electron-attachment-induced cleavage of vapor-phase SnF2Cl2 into neutral SnFCl2 and the atomic fluorine anion; ωB97M-V//ωB97X-D3(BJ) (remark: not checked against measurements); reaction threshold energy from thermochemistry at 0 K 1.25 eV